DFT results

β-Ga2O3 (C2/m), Mg on Ga's site next to Mg on Ga's site, charge +1, spin 3/2, on the Ga site with 6 O at a mean 2.00 Å and the Ga site with 6 O at a mean 2.00 Å, about C1 symmetry, nucleus: Ga with 4 O at 1.80 to 1.91 Å, 1.91 Å from the atom with the most spin by r2SCAN on HSE06 geometries => nuclear quadrupole coupling constant (NQCC) of gallium-69 26.9 MHz, net unpaired spin inside the atomic Voronoi polyhedron -0.006 electrons
wurtzite GaN (P63mc), interstitial Pt, charge +1, spin 1/2, about C1 symmetry, nucleus: Ga with 4 N at 1.89 to 2.10 Å and 1 Pt at 2.45 Å, 2.45 Å from the atom with the most spin by PBEsol on HSE06 geometries (remark: the sign means little, as η is near 1) => nuclear quadrupole coupling constant (NQCC) of gallium-69 33.8 MHz